monoclinic HfO2 in P21/c, Sc on Hf's site next to interstitial H, net spin 1 μB at charge -1 and 0 μB at charge -2 by DD-r²SCAN (remark: one charge is never the lowest (negative U); the pair isn't bound at some charges; one vibration describes it poorly; the carrier changes its orbital on the way; the host also self-traps holes; such barriers missed their lab check, and real ones can be far lower) → ΔE_b for hole capture, q = -2 (classical, from potential energy curves along the configuration coordinate) 1.30 eV, E_b (Marcus), hole capture, q = -2 0.07 eV
ZrO2 in Pca21, Co_{i}, in the growth that favours it most, with chemical potentials relative to the elements of 0 eV for Co by r²SCAN with HSE06 band edges (remark: a lower state may be missing; not checked against measurements) → formation energy ΔE_f with the Fermi level at the center of the bandgap 2.53 eV
amorphous Si2N2O, reaction Si-O + NH3 → Si-NH2 + H-O of one molecule with one Si-O bond, mean over 3 typical bonds by r²SCAN+rVV10 (remark: barely checked against measurements; a learned potential made the glass; probably about 0.2 eV too low, to judge by coupled cluster on molecules; at some sites the attacked bond doesn't fully break; includes the molecule's move from another atom, where it may react more easily; at some sites a higher saddle may lie on the way) → energy barrier relative to the most stable pre-reaction complex at the bond 2.96 eV
HfSiO4 in I41/amd, B_{Si}, charge 0, spin 1/2, about Cs symmetry, nucleus: Hf with 8 O at 2.12 to 2.31 Å, 4.42 Å from the atom with the most spin by r²SCAN on HSE06 geometries (remark: the isotropic part lacks core polarization) → isotropic component of the ¹⁷⁷Hf hyperfine tensor -2.41 MHz, ¹⁷⁷Hf anisotropic hyperfine parameter b (A∥ = a + 2b) -0.08 MHz
perovskite SrTiO3 with 6 Sr replaced by Ca in a supercell of 8 formula units, one quasi-random cell, stress-free, space group P42mc, pseudocubic axes a ≤ b ≤ c by r²SCAN+rVV10 (remark: this method missed its lab check; the perovskite cell's tilts and polarity may come from its cation order; the cell is polar, so this may be a frozen ferroelectric's response; omits the quantum motion that keeps real SrTiO3 non-polar) → frequency of the a-polarised soft phonon 93 cm⁻¹, soft TO mode frequency for E ∥ b 93 cm⁻¹, soft-mode frequency along the c axis 92 cm⁻¹, soft-mode fraction of the ionic dielectric constant along a 0.64, relative contribution of the soft mode to the lattice dielectric constant along b 0.64, soft-mode fraction of the ionic dielectric constant along c 0.41
amorphous In-Ga-Zn oxide (In:Ga:Zn = 2:2:1), Ga atom (bonded to 5 O at 1.84 to 2.08 Å), defect-free, quenched sample 4 by r2SCAN (remark: such values missed their lab check; a learned potential made the glass) → C_Q (e²qQ/h) of ⁷¹Ga -12.8 MHz, quadrupolar asymmetry parameter η_Q 0.61
neutral K atom interacting with a neutral Rh atom in vacuum, lowest electronic state found, relative to the separate atoms by scalar-relativistic ωB97M-V (remark: not checked against measurements) → interatomic potential at 1.2 Å 44.28 eV, interatomic potential at 1.3 Å 27.72 eV, interatomic potential at 1.4 Å 16.91 eV, interatomic potential at 1.5 Å 9.898 eV, interatomic potential at 1.6 Å 5.454 eV, interatomic potential at 1.8 Å 1.117 eV
F-43m InP host with carbon incorporated at 3.7% of the indium lattice positions (7.3×10²⁰ cm⁻³), periodic array of neutral dopants, at the undoped r2SCAN+rVV10 lattice, site symmetry 3m, no spin-orbit coupling by LAK on r²SCAN geometries (remark: not checked against measurements; another form is close in energy, and other methods may prefer it) → calculated minority-spin in-gap impurity band centroid above the valence band edge 1.31 eV, calculated lowest energy of the in-gap impurity band in the minority-spin channel with respect to the valence band edge 0.96 eV, calculated top of the spin-down (minority) in-gap impurity band, referenced to the valence band top 1.45 eV, filling fraction of the minority-spin dopant-induced band in the bandgap 0.0 %, C contribution to the minority-spin impurity band in the band gap 24 %, weight on the first coordination shell of C of the minority-spin impurity band (IB) within the bandgap 17 %
rock-salt TiN in Fm-3m, C_{i}, in the lowest form on its migration path by RPBE (remark: not checked against measurements) → algebraically smallest eigenvalue of P_ij, the elastic dipole tensor (positive if the crystal expands) 13.8 eV, second-largest principal component of the elastic dipole tensor (positive if the defect expands the lattice) 22.5 eV, largest principal value of the elastic dipole tensor (positive for lattice expansion) 22.5 eV
rutile MgF2 in P42/mnm, interstitial O by r²SCAN with HSE06 band edges (remark: a lower state may be missing; the host's gap may be too narrow) → (0/+1) level relative to the valence band maximum 1.61 eV, donor ionization energy (0/+1) 7.85 eV, acceptor ionization energy (-1/0) 4.67 eV, (-1/0) level's depth below the conduction band minimum 4.80 eV
amorphous SiCN:H dielectric whose H atomic fraction is 39% (represented by Si36N22C28H54), reaction Si-N + H2O → Si-OH + H-N of one molecule with one Si-N bond, at one 1.77 Å bond picked as typical, with the attacked Si bonded to 1 N and 3 C, and the leaving N to 3 Si at angles of 113° and 119° to the bond by r²SCAN+rVV10 (remark: barely checked against measurements; the glass is a bond-switching model; probably about 0.2 eV too low, to judge by coupled cluster on molecules) → saddle-point energy (isolated molecule + pristine glass taken as zero) 1.65 eV, energy barrier relative to the most stable pre-reaction complex at the bond 2.11 eV
Ge (Fd-3m) with In on 3.12% of the Ge sites (1.4×10²¹ cm⁻³), periodic array of neutral dopants, at the undoped r2SCAN lattice, no spin-orbit coupling, conduction band edge taken at L by HSE06 on r²SCAN geometries (remark: not checked against measurements) → hole Fermi energy E_v − E_F of the undoped host at equal hole density in the rigid-band approximation 0.489 eV, rigid-band DOS at E_F of the host at the same p-type carrier concentration 4.7e+21 per eV per cm³
adsorbed cyclo[CH(SiH2)CHCHCHCH] on the Si-terminated Mo5Si3(110) surface by rev-vdW-DF2 (remark: this method missed its lab check) → ΔE_f (vs. SiH4(g), CH4(g), H2(g)) 3.89 eV
gas-phase reaction CoCp(CO) + cyclo[NHSiH2NHSiH2] → CoH(cyclo[NSiH2NHSiH2])Cp(CO), second reactant: a molecular model of a silazane ring of two Si; surface modeled: silicon nitride by PW6B95-D3(BJ)//ωB97X-D3(BJ) (remark: not checked against measurements; a structure keeps a stray imaginary mode) → ΔH‡(298 K) relative to separated reactants on the triplet surface 124.6 kJ mol⁻¹
a-InGaZnO (In:Ga:Zn = 3:1:2), O atom (bonded to 3 In and 1 Zn; 3.32 Å from the defect) at interstitial H (charge -1; as H on metal; nearest metals In at 1.7 Å, Ga at 2.9 Å, In at 3.0 Å, In at 3.4 Å and In at 3.4 Å) by HSE06 on r²SCAN geometries (remark: such values missed their lab check; a learned potential made the glass; usually not the lowest form at this charge) → C_Q(¹⁷O) 2.33 MHz
Bi-doped orthorhombic Pbcn Hf0.5Zr0.5O2 with 12.5% of cation sites doped and charge-compensating O vacancies on 3.12% of O sites, stress-free, one quasi-random Hf14Zr14Bi4O62 cell by r²SCAN+rVV10 → volume/cation 37.05 Å^3